DFT results

| Crystal | Space group | Method | Result | lab value |
|---|---|---|---|---|
| ThCu2AsN | Cmcm | r2SCAN | D_calc 9.84 g/cm^3; formation energy with respect to competing phases 155 meV/atom; atomization energy per atom 5.07 eV per atom; total DOS at the Fermi energy 0.14 per eV per atom | - |
| RhSi₂ | Fm3̄m | PBE | D_calc 5.74 g/cm^3; formation energy with respect to competing phases 68 meV/atom; atomization energy per atom 5.43 eV per atom; total DOS at the Fermi energy 0.33 per eV per atom | - |
| VTc | Pm-3m | PBE | D_calc 8.97 g/cm^3; formation energy with respect to competing phases -208 meV/atom; atomization energy per atom 6.52 eV per atom; total DOS at the Fermi energy 0.36 per eV per atom | - |
| Ce₂ThO₆ | I4/mmm | r2SCAN | D_calc 8.12 g/cm^3; formation energy with respect to competing phases 8 meV/atom; atomization energy per atom 7.31 eV per atom | - |
| PrMgGa | P6̄2m | r2SCAN | D_calc 5.28 g/cm^3; formation energy with respect to competing phases -54 meV/atom; total DOS at the Fermi energy 0.13 per eV per atom | - |
| La₃Ru₇B₂ | R3̄m | r2SCAN | D_calc 9.71 g/cm^3; formation energy with respect to competing phases 89 meV/atom; atomization energy per atom 5.93 eV per atom; total DOS at the Fermi energy 0.86 per eV per atom | - |
| Tb₅Al₄C₆H₂ | R3̄m | r2SCAN | D_calc 6.96 g/cm^3; formation energy with respect to competing phases 16 meV/atom; total DOS at the Fermi energy 0.12 per eV per atom | - |
| K2EuPt2 | P-3m1 | PBE | D_calc 6.69 g/cm^3; formation energy with respect to competing phases 299 meV/atom; atomization energy per atom 3.24 eV per atom; total DOS at the Fermi energy 0.99 per eV per atom | - |
| lithium orthothiostannate | I222 | r²SCAN+rVV10 | D_calc 2.53 g/cm^3; atomization energy per atom 3.62 eV per atom | Li4SnS4 (orthorhombic, Pnma): density = 2.6 g/cm³ (100 K, X-ray density) |
| cubic PZO | - | r²SCAN+rVV10 | D_calc 8.06 g/cm^3; formation energy with respect to competing phases 84 meV/atom; atomization energy per atom 6.23 eV per atom | density = 7.9826 g/cm³ (cubic perovskite, 520 K, X-ray density from lattice constant) |
| Ni₄BiSb₃ | Pmm2 | r2SCAN | D_calc 9.51 g/cm^3; formation energy with respect to competing phases 13 meV/atom; atomization energy per atom 3.74 eV per atom; total DOS at the Fermi energy 0.50 per eV per atom | - |
| Cs₂PdPt₂S₄ | Fmmm | r²SCAN+rVV10 | D_calc 6.28 g/cm^3; formation energy with respect to competing phases -6 meV/atom; atomization energy per atom 4.28 eV per atom | - |
| ZrTiAs | P4/nmm | PBE | D_calc 6.66 g/cm^3; formation energy with respect to competing phases -73 meV/atom; atomization energy per atom 5.81 eV per atom; total DOS at the Fermi energy 0.58 per eV per atom | - |
| Mg₂NH | Pmmn | r2SCAN | D_calc 2.38 g/cm^3; formation energy with respect to competing phases 49 meV/atom | - |
| Ti₅Sn₃C₃ | R3m | r2SCAN | D_calc 6.37 g/cm^3; atomization energy per atom 5.84 eV per atom; total DOS at the Fermi energy 0.286 per eV per atom | - |
| B3 beryllium selenide | - | r²SCAN+rVV10 | D_calc 4.28 g/cm^3; formation energy with respect to competing phases -943 meV/atom; atomization energy per atom 4.24 eV per atom | density = 4.32 g/cm³ (zincblende, calculated (X-ray) density), cohesive energy = 725 kJ/mol (heats of formation) |
| AgRe₃Se₅ | P1̄ | r²SCAN+rVV10 | D_calc 8.70 g/cm^3; atomization energy per atom 4.86 eV per atom | - |
| γ-CuBr | F-43m | r2SCAN | D_calc 5.27 g/cm^3; formation energy with respect to competing phases 48 meV/atom; atomization energy per atom 2.94 eV per atom | density = 5 g/cm³, cohesive energy = 132.8 kcal/mol |
| Hf₂Te | C2/m | r2SCAN | D_calc 11.15 g/cm^3; formation energy with respect to competing phases 18 meV/atom; atomization energy per atom 5.56 eV per atom; total DOS at the Fermi energy 0.59 per eV per atom | - |
| Ce₂Ru₂Al | Cmce | r2SCAN | D_calc 8.26 g/cm^3; formation energy with respect to competing phases 60 meV/atom; atomization energy per atom 5.35 eV per atom; total DOS at the Fermi energy 1.17 per eV per atom | - |
| NdBeSi | P6₃/mmc | r2SCAN | D_calc 5.20 g/cm^3; formation energy with respect to competing phases -38 meV/atom; total DOS at the Fermi energy 0.51 per eV per atom | - |
| LiFeSnO4 | Imma | r²SCAN+U | D_calc 5.06 g/cm^3; formation energy with respect to competing phases 42 meV/atom | LiFeSnO4 (ramsdellite, Pnma): density = 5.32 g/cm³ (powder, high-temperature form) |
| Ca₂Cd₂ZnO₅ | R3̄m | r2SCAN | D_calc 5.96 g/cm^3; formation energy with respect to competing phases 56 meV/atom; atomization energy per atom 4.27 eV per atom | - |
| ThTlPb4 | P4/mmm | r²SCAN+rVV10 | D_calc 11.83 g/cm^3; formation energy with respect to competing phases 18 meV/atom; atomization energy per atom 3.73 eV per atom; total DOS at the Fermi energy 0.59 per eV per atom | - |
| ThRu₃B₂ | P6/mmm | r²SCAN+rVV10 | D_calc 11.50 g/cm^3; formation energy with respect to competing phases 12 meV/atom; atomization energy per atom 7.06 eV per atom; total DOS at the Fermi energy 0.64 per eV per atom | - |
| Mn7Al10Bi2 | P4/nmm | r2SCAN | D_calc 5.69 g/cm^3; atomization energy per atom 3.55 eV per atom; total DOS at the Fermi energy 0.392 per eV per atom | - |
| LiCdAlF6 | P-31c | r2SCAN | D_calc 4.26 g/cm^3; formation energy with respect to competing phases -12 meV/atom; atomization energy per atom 4.56 eV per atom | - |
| β2-Na₂ThF₆ | - | r2SCAN | D_calc 5.56 g/cm^3; formation energy with respect to competing phases -33 meV/atom; atomization energy per atom 5.31 eV per atom | - |
| Sr₉Sb₂Se₆ | P3̄1m | r²SCAN+rVV10 | D_calc 4.25 g/cm^3; formation energy with respect to competing phases 87 meV/atom; atomization energy per atom 4.28 eV per atom | - |
| CaTbAl₄ | F4̄3m | r2SCAN | D_calc 4.14 g/cm^3; formation energy with respect to competing phases 14 meV/atom; total DOS at the Fermi energy 0.52 per eV per atom | - |
| NaYMgCl₆ | R3 | r²SCAN+rVV10 | D_calc 2.50 g/cm^3; formation energy with respect to competing phases 12 meV/atom; atomization energy per atom 4.10 eV per atom | - |
| wurtz-stannite Ag₂CdSnS₄ | - | r2SCAN | D_calc 4.85 g/cm^3; formation energy with respect to competing phases -9 meV/atom; atomization energy per atom 3.19 eV per atom | Ag2CdSnS4 (orthorhombic): density = 4.9521 g/cm³ (X-ray density) |